DFT results

PBEsol+D3 run on NaSrP (F-43m) finished: formation energy from the elements = -0.84 eV/atom